{"compound": "F on N's site with added H near the interface of Si3N4 on the polar faces of GaN", "system": "3.2 Å into the GaN from interface 1, the Ga face, (0001), of GaN against Si3N4", "method": "r2SCAN meta-GGA", "remark": "one site in one model; its depth differs with its charge; not checked against measurements", "binding energy (positive if bound) relative to interstitial H 4.9 Å into the GaN (Fermi level at the VBM of GaN) [eV]": -1.09}